Calculated properties

orthorhombic N₂SiZn, uniaxial [010] strain of +1.5% by HSE06@PBE -> calculated minimum direct energy gap 4.871 eV